First-principles data

Within HSE06 (partly with r2SCAN force constants) + T-matrix and Boltzmann transport, Al on Ga's site in α-Ga2O3 in R-3c (neutral, 1e20 defects/cm³, averaged over directions) (remark: the same calculation in r2SCAN missed its lab check) is found to have a phonon thermal conductivity at 300 K with the defect's mass mismatch but unchanged force constants of 14.4 W/m-K and a lattice thermal conductivity at 300 K with defect scattering from force-constant changes only of 14.6 W/m-K.

A Se_{C} center in zincblende SiC (charge state +1, 1 unpaired electron, free-carrier scattering neglected, defect concentration 1 × 10²⁰ cm⁻³) was studied in PBEsol (partly with r2SCAN force constants) + T-matrix and Boltzmann transport (remark: the same calculation in r2SCAN missed its lab check on dopants that give free carriers; leaves out scattering by the defect's spin or reorientation; may not be converged in the phonon mesh), where its phonon thermal conductivity at 300 K with the defect's mass mismatch but unchanged force constants equals 212 W/m-K.

Within HSE06 (partly with r2SCAN force constants) + T-matrix and Boltzmann transport, a Ca_{Si} center in β-Si3N4 (charge state -2, free-carrier scattering neglected, defect concentration 1 × 10²⁰ cm⁻³, directionally averaged) (remark: the same calculation in r2SCAN missed its lab check on dopants that give free carriers; this method makes the pure crystal's conductivity far too high) is found to have a phonon thermal conductivity at 300 K with the defect's mass mismatch but unchanged force constants of 187 W/m-K.

Within r2SCAN + T-matrix and Boltzmann transport, Se on N's site in wurtzite AlN in P63mc (charge -1, no free-carrier scattering, 1e20 defects/cm³, averaged over directions) (remark: this method missed its lab check on dopants that give free carriers; the defect's scattering is probably a little low) is found to have a lattice thermal conductivity at 300 K with defect scattering from force-constant changes only of 173 W/m-K.

A Fe_{i} center in cubic diamond (C) (charge state +1, 1 unpaired electron, free-carrier scattering neglected, defect concentration 1 × 10²⁰ cm⁻³) was studied in r2SCAN + T-matrix and Boltzmann transport (remark: this method missed its lab check on dopants that give free carriers; leaves out scattering by the defect's spin or reorientation), where its phonon thermal conductivity at 300 K including only the defect's force-constant perturbation and not its mass equals 541 W/m-K.

Within r2SCAN + T-matrix and Boltzmann transport, Co on Mg's site in MgO in Fm-3m (neutral, 3 unpaired electrons) (remark: this method missed its lab check; leaves out scattering by the defect's spin or reorientation) is found to have a κ_lat(300 K) at a defect concentration of 1×10¹⁷ cm⁻³ of 53.8 W/m-K, a lattice thermal conductivity κL (300 K, 1e18 defects/cm³) of 53.6 W/m-K, a lattice thermal conductivity κl (300 K, 1e19 defects/cm³) of 52.4 W/m-K, a kph (300 K, defect conc. 1e20 cm⁻³) of 45.6 W/m-K and a lattice thermal conductivity κL (300 K, 1e21 defects/cm³) of 28.4 W/m-K.

Within HSE06 (partly with r2SCAN force constants) + T-matrix and Boltzmann transport, a Na_{B} center in BN in F-43m (-2 charge state, excluding phonon scattering by free carriers) (remark: the same calculation in r2SCAN missed its lab check on dopants that give free carriers; the defect's scattering is probably a little low) is found to have a κ_lat(300 K) at a defect concentration of 1×10¹⁷ cm⁻³ of 901 W/m-K, a lattice thermal conductivity κL (300 K, 1e18 defects/cm³) of 869 W/m-K, a lattice thermal conductivity κl (300 K, 1e19 defects/cm³) of 708 W/m-K, a kph (300 K, defect conc. 1e20 cm⁻³) of 370 W/m-K and a lattice thermal conductivity κL (300 K, 1e21 defects/cm³) of 131 W/m-K.

An Ag_{Ga} center in hexagonal GaN (charge state -2, free-carrier scattering neglected, directionally averaged) was studied in PBEsol (partly with r2SCAN force constants) + T-matrix and Boltzmann transport (remark: the same calculation in r2SCAN missed its lab check on dopants that give free carriers; the defect's scattering is probably a little low), where its κ_lat(300 K) at a defect concentration of 1×10¹⁷ cm⁻³ equals 223 W/m-K, its lattice thermal conductivity κL (300 K, 1e18 defects/cm³) equals 214 W/m-K, its lattice thermal conductivity κl (300 K, 1e19 defects/cm³) equals 174 W/m-K, its kph (300 K, defect conc. 1e20 cm⁻³) equals 88.2 W/m-K and its lattice thermal conductivity κL (300 K, 1e21 defects/cm³) equals 31.3 W/m-K.

Within PBEsol (partly with r2SCAN force constants) + T-matrix and Boltzmann transport, the Al vacancy in alpha-Al2O3 (net charge -3 per defect, number density 1 x 10^20/cm^3, scattering by free charge carriers excluded) (remark: the same calculation in r2SCAN missed its lab check on dopants that give free carriers; the defect's scattering is probably a little low; the change in the bonds probably reaches beyond the atoms calculated; a lower structure may have been missed; this charge state may not be the stable one) is found to have a lattice thermal conductivity perpendicular to the c axis at 300 K of 27.7 W/m-K and a c-axis lattice thermal conductivity κL at 300 K of 27.6 W/m-K.

Within r2SCAN + T-matrix and Boltzmann transport, a Sc_{Zn} center in ZnInGaO4 in R3m (ordered structure, charge state +1, phonon-carrier scattering neglected, defect concentration 1×10²⁰ cm⁻³, directionally averaged) (remark: this method missed its lab check on dopants that give free carriers; the defect's scattering is probably a little low; the real, disordered material conducts heat much less well) is found to have a lattice thermal conductivity at 300 K with defect scattering from force-constant changes only of 23.9 W/m-K.

Within PBEsol (partly with r2SCAN force constants) + T-matrix and Boltzmann transport, a Ge_{In} center in cubic InP in F-43m (net charge +1 per defect, number density 1 x 10^20/cm^3, scattering by free charge carriers excluded) (remark: the same calculation in r2SCAN missed its lab check on dopants that give free carriers; the defect's scattering is probably a little low) is found to have a kL (T = 300 K, boundary scattering length 20 nm) of 3.72 W/m-K, a kL (T = 300 K, boundary scattering length 100 nm) of 8.47 W/m-K and a kL (T = 300 K, boundary scattering length 1000 nm) of 18.5 W/m-K.

Ta on Hf's site in monoclinic HfO2 in P21/c (charge +1, no free-carrier scattering, 1e20 defects/cm³, averaged over directions) was studied in HSE06 (partly with r2SCAN force constants) + T-matrix and Boltzmann transport (remark: the same calculation in r2SCAN missed its lab check on dopants that give free carriers; the defect's scattering is probably a little low; the change in the bonds probably reaches beyond the atoms calculated; the host's anharmonic force constants fit less well than usual), where its kL (T = 300 K, boundary scattering length 20 nm) equals 5.30 W/m-K, its kL (T = 300 K, boundary scattering length 100 nm) equals 8.27 W/m-K and its kL (T = 300 K, boundary scattering length 1000 nm) equals 11.5 W/m-K.

Within r2SCAN + T-matrix and Boltzmann transport, a Se_{Ge} center in zincblende Ge0.5Si0.5 (ordered cell, 1 × 10²⁰ defects per cm³, each with charge +1 and 1 unpaired spin, no phonon scattering by free carriers) (remark: this method missed its lab check on dopants that give free carriers; leaves out scattering by the defect's spin or reorientation; the real, disordered material conducts heat much less well) is found to have a kL (T = 300 K, boundary scattering length 20 nm) of 7.68 W/m-K, a kL (T = 300 K, boundary scattering length 100 nm) of 14.8 W/m-K and a kL (T = 300 K, boundary scattering length 1000 nm) of 23.2 W/m-K.

Sc on Zn's site in wurtzite ZnO in P63mc (charge +1, no free-carrier scattering, 1e20 defects/cm³, averaged over directions) was studied in HSE06 (partly with r2SCAN force constants) + T-matrix and Boltzmann transport (remark: the same calculation in r2SCAN missed its lab check on dopants that give free carriers), where its phonon thermal conductivity at 300 K with the defect's mass mismatch but unchanged force constants equals 52.6 W/m-K.

Within r2SCAN + T-matrix and Boltzmann transport, a Bi_{Si} center in diamond cubic Si in Fd-3m (+1 charge state, excluding phonon scattering by free carriers) (remark: this method missed its lab check on dopants that give free carriers) is found to have a κ_lat(300 K) at a defect concentration of 1×10¹⁷ cm⁻³ of 163 W/m-K, a lattice thermal conductivity κL (300 K, 1e18 defects/cm³) of 152 W/m-K, a lattice thermal conductivity κl (300 K, 1e19 defects/cm³) of 120 W/m-K and a kph (300 K, defect conc. 1e20 cm⁻³) of 58.6 W/m-K.

A P_{Ga} center in zincblende GaAs in F-43m (+2 charge state, excluding phonon scattering by free carriers) was studied in PBEsol (partly with r2SCAN force constants) + T-matrix and Boltzmann transport (remark: the same calculation in r2SCAN missed its lab check on dopants that give free carriers; the defect's scattering is probably a little low), where its κ_lat(300 K) at a defect concentration of 1×10¹⁷ cm⁻³ equals 35.9 W/m-K, its lattice thermal conductivity κL (300 K, 1e18 defects/cm³) equals 35.8 W/m-K, its lattice thermal conductivity κl (300 K, 1e19 defects/cm³) equals 34.7 W/m-K, its kph (300 K, defect conc. 1e20 cm⁻³) equals 28.2 W/m-K and its lattice thermal conductivity κL (300 K, 1e21 defects/cm³) equals 16.5 W/m-K.